Simulation summary

When an O atom (neighbours Ga at 1.97 Å (which has 5 O), Zn at 2.11 Å (5 O), In at 2.16 Å (5 O), In at 2.33 Å (4 O); 3.54 Å from the defect) at an O vacancy (charge 0; the missing O was bonded to 2 In, 1 Ga and 1 Zn; nearest metals In at 1.9 Å, Zn at 2.0 Å, Ga at 2.0 Å, In at 2.1 Å and Zn at 3.3 Å) in amorphous InGaZnO4 (a-InGaZnO4) is calculated with LAK with a full core hole on r2SCAN geometries (remark: such values missed their lab check; a learned potential made the glass), the defect-induced shift of the same atom's O K-edge onset is -0.12 eV and the O K-edge XAS centroid shift vs. the same atom in the defect-free structure is -0.15 eV.